Computed values

1. trigonal Na2Li2Se3S [P3m1, no. 156]: PBE+D3(BJ) (remark: doubtful: it includes the strain energy of another functional's geometry) energy of mixing ΔE_mix (reference states: NaLiS2 and NaLiSe2, both in space group P3m1) 17.72 meV atom⁻¹